Q: What does a mean-field microkinetic model on RPBE//rev-vdW-DF2 (worse than guessing on published processes) give for thermal ALD of Ir on Ir(211) from Ir(hfac)(CO)2, then O2 (doses: 10 Pa for 2 s then 100 Pa for 10 s, with 5 s purges, hfac: hexafluoroacetylacetonate) (remark: this model missed its lab check; every site acts as a step edge in the model; the precursor already loosens a ligand as it lands; the model has no sink for the precursor's carbon, so any that stays limits growth; crowding rests on a rough rule; etching, with solid C favoured; that may be false, as this functional puts deposition too far uphill; etching may be this functional's error)?
A: The net growth per cycle (GPC) of Ir at 100 °C is -0.43 atoms/nm² and the net growth per cycle (GPC) of Ir at 200 °C is -7.9 atoms/nm².